Q: What does RPBE on r2SCAN geometries give for an extra Si atom in amorphous Cu50Zr50 (relaxed from the largest voids, mean over sites) (remark: not checked against measurements; a learned potential made the glass)?
A: The solution energy referenced to bulk Si is -1.09 eV and the saddle-point energy of the lowest-barrier hop relative to bulk Si is -0.26 eV.